First-principles data

| Compound | Case | Method | Result |
|---|---|---|---|
| the product complex of the gas-phase abstraction Rh(Me-amd)(CO)2 + O → Rh(CH3NC(CH3)NCH2)(CO)2 + OH | triplet; Me-amd: N,N'-dimethylacetamidinate | ωB97X-D3(BJ) | distance between the C and H atoms whose bond is broken in the reaction 3.89 angstrom; MBO of the C–H bond that breaks in the reaction 0.00; r_O–H (bond formed during the reaction) 0.96 angstrom; Mayer bond order of the O–H bond formed in the reaction 0.97 |
| abstraction transition state of Ta(CH₃)₃Cl₂(g) + O(g) → Ta(CH₂)(CH₃)₂Cl₂(g) + OH(g) | along the triplet reaction path | ωB97X-D3(BJ) | bond-breaking C···H distance 1.50 angstrom; MBO(C–H) for the breaking bond 0.37; interatomic distance R(O-H) of the incipient bond 1.22 angstrom; Mayer bond order between the bond-forming O and H atoms 0.44 |
| the gas-phase abstraction Ir(EtCp)(CO)2 + CH3 → Ir(cyclo[C(CHCH3)CHCHCHCH])(CO)2 + CH4 | - | ωB97X-D3(BJ) | first reactant's reacting C–H bond length 1.10 angstrom; Mayer bond order of the reacting C-H bond in the first reactant 0.94; Hirshfeld charge q_Ir in reactant 1 0.04 e; Hirshfeld charge q(C) at the first reactant's reaction site -0.07 e |
| gaseous CF2C(OH)CHC(CF3)OH | - | PBE0-D3(BJ) | C-H bond length 1.08 angstrom; shortest C–F bond 1.310 angstrom; length of the longest C-F bond 1.34 angstrom |